At the MACE-MPA-0 (machine-learned potential) level, WVC$_2$ (Pmm2, #25) (-4.5% biaxial strain in the (001) plane, other dimensions held) shows a ΔE vs. the undeformed cell of 132.8 meV/atom and a direction-averaged in-plane stress σ$_{ip}$ (positive for tension) of -54.05 GPa.
According to PBE+D3, romarchite (SnO) (+2.4% biaxial strain in the (001) plane) has a ΔE vs. the undeformed cell of 9.422 meV/atom and a direction-averaged in-plane stress σ$_{ip}$ (positive for tension) of 3.320 GPa.
At the SevenNet-0 (machine-learned potential) level, BaNi2GeAs (C2/m) (+2% uniaxial strain along [010], other dimensions held) shows a ΔE vs. the undeformed cell of 2.875 meV/atom and a uniaxial stress σ (positive in tension) of 2.250 GPa.
According to r2SCAN, orthorhombic perovskite NbKO$_3$ (-2.25% biaxial strain in the (100) plane, other dimensions held) (remark: doubtful: it includes the strain energy of another functional's geometry) has a ΔE vs. the undeformed cell of 22.58 meV/atom.
According to PET-OMat-S (machine-learned potential), Al$_2$SeS (Pmn2$_1$, #31) (-1.6% uniaxial strain along [100]) has a ΔE vs. the undeformed cell of 1.732 meV/atom and a uniaxial stress σ (positive in tension) of -1.354 GPa.
At the PBE+D3(BJ) level, W$_3$NbS$_3$Se$_5$ (Cm, #8) (-0.5% uniaxial strain along [001]) shows a ΔE vs. the undeformed cell of 0.268 meV/atom and a uniaxial stress σ (positive in tension) of -0.945 GPa.
According to SevenNet-l3i5 (machine-learned potential), Sn$_2$AlLiO$_6$ (R3, #146) (-1.2% biaxial strain in the (0001) plane) has a ΔE vs. the undeformed cell of 3.297 meV/atom and a direction-averaged in-plane stress σ$_{ip}$ (positive for tension) of -4.079 GPa.
At the PET-OMat-S (machine-learned potential) level, In6Se7 (P21/m) (-0.8% uniaxial strain along [010]) shows a ΔE vs. the undeformed cell of 0.293 meV/atom and a uniaxial stress σ (positive in tension) of -0.435 GPa.
At the GFN1-xTB (tight binding) level, Mo$_4$S$_7$Se (Cm, #8) (+1.5% uniaxial strain along [010]) (remark: doubtful: it relaxed to a cell whose proportions differ from the given one's by over 8%) shows a ΔE vs. the undeformed cell of 1.643 meV/atom and a uniaxial stress σ (positive in tension) of 1.893 GPa.
According to PET-OMAD-S+D3(BJ) (machine-learned potential), TiSrO$_3$ (P4/mbm, #127) (+1.6% biaxial strain in the (110) plane) has a ΔE vs. the undeformed cell of 6.960 meV/atom and a direction-averaged in-plane stress σ$_{ip}$ (positive for tension) of 5.831 GPa.
At the r2SCAN+rVV10 level, Ga3PSb2 (Imm2) (-2.4% biaxial strain in the (010) plane) shows a ΔE vs. the undeformed cell of 13.70 meV/atom and a direction-averaged in-plane stress σ$_{ip}$ (positive for tension) of -3.560 GPa.
According to PBEsol, 21R-SiC (R3m) (-1% uniaxial strain along [1-100]) has a ΔE vs. the undeformed cell of 1.528 meV/atom and a uniaxial stress σ (positive in tension) of -4.674 GPa.
According to SevenNet-l3i5 (machine-learned potential), trigonal Te (+0.8% uniaxial strain along [1-100]) has a ΔE vs. the undeformed cell of 0.055 meV/atom and a uniaxial stress σ (positive in tension) of 0.056 GPa.
According to PBEsol, AlInSb$_2$ (R3m, #160) (+6.75% shear strain between [1-100] and [0001]) has a ΔE vs. the undeformed cell of 9.453 meV/atom and a shear stress σ$_s$ of 1.389 GPa.
According to PET-OMat-S (machine-learned potential), Ga3Al3As5Sb (P3m1) (+2% biaxial strain in the (0001) plane) has a ΔE vs. the undeformed cell of 8.329 meV/atom and a direction-averaged in-plane stress σ$_{ip}$ (positive for tension) of 2.561 GPa.
According to PBEsol, Cd$_2$STe (P3m1, #156) (+1.5% biaxial strain in the (0001) plane) has a ΔE vs. the undeformed cell of 2.902 meV/atom and a direction-averaged in-plane stress σ$_{ip}$ (positive for tension) of 1.157 GPa.
According to PBEsol, B20 CoSi (+1.2% biaxial strain in the (001) plane) has a ΔE vs. the undeformed cell of 3.975 meV/atom and a direction-averaged in-plane stress σ$_{ip}$ (positive for tension) of 5.037 GPa.
At the PBEsol level, Co$_2$RuSi$_6$ (P$\bar{3}$m1, #164) (-1% biaxial strain in the (11-20) plane) (remark: doubtful) shows a ΔE vs. the undeformed cell of 2.219 meV/atom.
At the PBE level, Cu$_3$TeS$_3$Cl (R3m, #160) (-2.4% biaxial strain in the (10-10) plane) shows a ΔE vs. the undeformed cell of 7.389 meV/atom and a direction-averaged in-plane stress σ$_{ip}$ (positive for tension) of -2.316 GPa.
According to PET-OMAD-S (machine-learned potential), Nb$_2$AsP (Imm2, #44) (+3% uniaxial strain along [010]) has a ΔE vs. the undeformed cell of 7.548 meV/atom and a uniaxial stress σ (positive in tension) of 5.084 GPa.
At the r2SCAN level, layered perovskite Nb$_2$Sr$_2$O$_7$ (Cmc2$_1$, #36) (-0.5% biaxial strain in the (100) plane) shows a ΔE vs. the undeformed cell of 0.480 meV/atom and a direction-averaged in-plane stress σ$_{ip}$ (positive for tension) of -0.816 GPa.
According to MACE-MPA-0 (machine-learned potential), AlTi$_4$Si$_3$ (Pm, #6) (-2.4% biaxial strain in the (010) plane, other dimensions held) has a ΔE vs. the undeformed cell of 19.94 meV/atom and a direction-averaged in-plane stress σ$_{ip}$ (positive for tension) of -9.487 GPa.
According to RPBE, Bi$_2$O$_2$Se (I4/mmm, #139) (+0.8% biaxial strain in the (110) plane) has a ΔE vs. the undeformed cell of 1.081 meV/atom and a direction-averaged in-plane stress σ$_{ip}$ (positive for tension) of 1.016 GPa.
At the PET-OMat-S (machine-learned potential) level, VNb$_4$C$_2$N$_3$ (Cm, #8) (-3% biaxial strain in the (001) plane, other dimensions held) shows a ΔE vs. the undeformed cell of 42.82 meV/atom and a direction-averaged in-plane stress σ$_{ip}$ (positive for tension) of -22.80 GPa.